Calculated properties

* (010)-oriented Li3NbO4 surface (Pmn21), 11.2 Å film: r²SCAN+D3(BJ)-ATM calculated direct gap E_g,dir 5.726 eV